r2SCAN molecular dynamics gives one impact of a neutral 5 eV Cl atom on clean (0001) surface of ruthenium (0 K slab, normal-incidence trajectory whose line lies 0.77 Å from one Ru at the top and 1.30 Å from another Ru 2.0 Å under the top) (remark: the total energy wasn't well conserved; one trajectory, not a mean) a maximum E_recoil over all Ru atoms of the slab of 3.16 eV.